Simulation summary

With HISS, we obtain for a (11-20) slab of PdNi in #156 (thickness t = 7.9 Å) (remark: doubtful: the run may have ended in a false, metastable or unconverged electronic or spin state) a N(E) within ~0.2 eV of EF of 0.261 states/eV per atom, a spin polarisation near the Fermi level of -35.66 % and a largest single-site spin moment (m_max) of 1.028 μ_B.
Calculations on a V_{Mo} (q = 0) center in NbMoN2 in #51 (supercell size: 32 atoms) with OFR2 yield a N(E) within ~0.4 eV of EF of 0.382 states/eV per atom.
Calculations on a Ni_{Pt} center in ZrPtSi in #186 (site fraction 1/12) with r2SCAN+rVV10 yield a N(E) within ~0.4 eV of EF of 0.241 states/eV per atom.
Calculations on a (101) slab of VRu3Ge2 in #123 (thickness t = 11.3 Å) with r2SCAN yield a magnetization M of 0.0 μB per atom.
With HSE06+D3, we obtain for a sheet of Bi2SSe2 in R3m (2 layers) an avg. NN distance rNN of 2.836 Å, a vertical height h between the lowest and highest atoms of 16.59 Å and a mean layer spacing of 9.755 Å.
With r2SCAN, we obtain for a Sn_{Bi} center (8-fold site) in CaCuBi2 in #129 (site fraction 1/16) a lattice parameter along the a axis of 4.532 Å, a c-axis length of 10.00 Å, a mean dopant–neighbour distance over the 8 closest atoms of 3.336 Å and a change in cell volume per atom of -0.584 %.
With r2SCAN, we obtain for a neutral Ga interstitial in Mg6InGa5 in C2/m (24-atom cell, from the pure elements) a formation energy E_f of 1.0 eV.
Calculations on In3GaAlSb5 in Imm2 with MACE-MPA-0+D3(BJ) (machine-learned potential) (remark: without LO-TO splitting) yield a highest-frequency Γ mode without LO–TO splitting of 294 1/cm.
With optB88-vdW, we obtain for HfNiGa in #189 a N(E) within ~0.2 eV of EF of 0.317 states/eV per atom.
Calculations on a Nb_{Ti} center in TiPd6In in #123 (site fraction 1/4) with WC yield a N(E) within ~0.4 eV of EF of 0.411 states/eV per atom.
Calculations on a W_{Hf} center in HfZrCTe in #164 (site fraction 1/8) with r2SCAN yield a lattice parameter along the a axis of 3.536 Å, a c-axis length of 13.12 Å, a mean dopant–neighbour distance over the 3 closest atoms of 2.255 Å and a change in cell volume per atom of -0.739 %.
Calculations on a (101) slab of NiFe in #141 (thickness t = 12.5 Å) with BEEF-vdW yield a N(E) within ~0.2 eV of EF of 1.146 states/eV per atom, a spin polarisation near the Fermi level of -73.63 % and a largest single-site spin moment (m_max) of 2.872 μ_B.
With PBEsol, we obtain for a V_{Ca} (q = 0) center in Ca3ZnAl3Ge2 in #189 (relative to the pure elements, supercell of 27 atoms) a formation energy E_f of 2.6 eV.
Measurements on undoped SiC (α, P63mc) find a band gap of 3.0 eV (300 K). Calculations on a Cl_{C} center (site 2 of 5) in SiC in #156 (site fraction 1/20) with r2SCAN (remark: doubtful: the cell, or its vacuum, may be too small for this result) yield a theoretical widest DOS gap near the Fermi level EF of 1.388 eV and a theoretical energy of the lowest unoccupied state relative to the highest occupied state of 0.000 eV.
With r2SCAN+SOC, we obtain for MgY2Se3 in #139 (remark: doubtful: it includes the strain energy of another functional's geometry) an E_form of -1.8 eV per atom.
With optPBE-vdW, we obtain for a V_{Sr} (q = 0) center in SrAgGe3 in #107 (supercell size: 25 atoms) a N(E) within ~0.4 eV of EF of 0.339 states/eV per atom.